First-principles data

[PET-OMat-S (machine-learned potential)] ZrCoNiZn (F-43m), uniaxial strain ∥ [111]: -0.5%: volume = 14.0 A^3/atom